crystal & system & functional & mean stress-free linear lattice strain [%] & linear lattice strain per unit dopant concentration [Å3] \\
\hline
diamond (Fd-3m) with Si on 1.56% of the C sites (2.8×10²¹ cm⁻³) & periodic array of neutral dopants, at the undoped r2SCAN lattice & r²SCAN & 0.842 & 3.04 \\